Calculated properties

gaseous OH, name: hydroxyl radical by PBE0-D3(BJ)//ωB97X-D3(BJ) (remark: this method's mean absolute error is over its lab check's limit) -> adiabatic electron affinity 1.58 eV
an interstitial O2 molecule in amorphous InGaZnO4, at a site beside a void where it rests at charge 0 as a triplet O2 molecule, with O bonded to no metal, and O bonded to Zn at 2.25 Å by DFT-r2SCAN (remark: a learned potential made the glass; not checked against measurements, and a related check on crystals missed; one site in one model) -> transition level below conduction band (0/-2) 0.35 eV, transition level below conduction band (0/-1) 0.54 eV, transition level below conduction band (-1/-2) 0.16 eV
a-Al2O3 slab with 7.2 surface OH per nm², trimethylaluminium adsorbed on a full inhibitor layer of aniline (bound by aniline + OH* → C6H6N* + H2O; 4.5 per nm²), less one molecule per cell,, surface cell area 1.11 nm² by rev-vdW-DF2//r²SCAN+rVV10 (remark: not checked against measurements; one patch of a glass that a learned potential made; the slab has a lower form) -> molecular adsorption energy (negative if bound) -0.85 eV
gas-phase reaction Bi(SiH3)Cl2 → BiCl2 + SiH3 by CCSD(T)//PBE0-D3(BJ) (remark: not checked against measurements) -> bond dissociation enthalpy at 298 K 198.3 kJ/mol